Formula	System	Method	Remark	O K-edge XANES onset energy at σ = 0.25 Mb [eV]	Centre of gravity of the oxygen K-edge X-ray absorption spectrum over 528–548 eV [eV]	Position of the 1st of 3 absorption peaks at the O K edge [eV]	O K-edge absorption peak energy (2nd of 3 peaks) [eV]	O K-edge absorption peak energy (3rd of 3 peaks) [eV]
melt-quenched amorphous InGaZnO₄ (quench rate 3 K/ps)	O atom (neighbours Ga at 1.77 Å (which has 4 O), Zn at 1.94 Å (4 O), In at 2.15 Å (5 O); 1.8 Å from the defect) at an O vacancy (charge +2; the missing O was bonded to 1 In, 1 Ga and 1 Zn; nearest metals Ga at 2.2 Å, In at 2.3 Å, Zn at 2.3 Å, Zn at 2.7 Å and Zn at 3.2 Å), 1 eV broadening, energies calibrated against the measured ZnO peak	r2SCAN with half a core hole	such values missed their lab check; a learned potential made the glass	531.93	539.03	534.1	541.2	545.8